When a Zn atom (bonded to 4 O; 2.48 Å from the defect) at interstitial H (charge +1; as a hydroxyl; nearest metals Ga at 2.4 Å, Zn at 2.5 Å, In at 2.7 Å, Ga at 2.8 Å and In at 3.1 Å) in non-crystalline InGaZnO4 is calculated with LAK on r2SCAN geometries (remark: such values missed their lab check; a learned potential made the glass), the electric quadrupole interaction constant C_Q(⁶⁷Zn) is 19.2 MHz.